Simulation summary

| compound | system | functional | ⁶⁷Zn quadrupolar coupling constant CQ [MHz] | EFG asymmetry parameter η | Voronoi atomic spin population ρ [electrons] | s-projected spin magnetization within the atom's PAW sphere [electrons] | local p-channel spin population (PAW-sphere projection) [electrons] | integrated d spin density inside the atomic PAW sphere [electrons] |
|---|---|---|---|---|---|---|---|---|
| ZnO | Ag–Na defect pair (Ag_Zn–Na_Zn), charge 0, spin 1, about Cs symmetry, nucleus: Zn with 4 O at 1.95 to 2.02 Å, 3.25 Å from the atom with the most spin, mean of 2 alike | HSE06 | 13.0 | 0.34 | 0.003 | -0.002 | -0.002 | 0.008 |